{"compound": "CF₂/W₂N(001) (clean surface, tetragonal β-Mo₂N-type phase)", "system": "molecular adsorption, coverage 0.68 nm⁻²", "method": "vdW-DF2", "remark": "the surface is metastable, as it has a lower form; at best metastable, as a reacted form is lower in r2SCAN+rVV10", "shortest C-W bond length between adsorbate and surface [Å]": 2.07}
{"compound": "CoCp(CO)2 adsorbed on W(110), with half a layer of O in threefold hollows (2×1)", "system": "coverage 0.88 per nm², intact", "method": "r2SCAN+rVV10", "remark": "at best metastable, as a reacted form is lower in r2SCAN+rVV10", "shortest C-W bond length between adsorbate and surface [Å]": 2.20, "shortest O-W bond length between adsorbate and surface [Å]": 2.13, "maximum change in C–O bond length upon adsorption [Å]": 0.202, "maximum change in Co–C bond length upon adsorption [Å]": 0.111, "largest change in C-C bond length on adsorption [Å]": -0.021}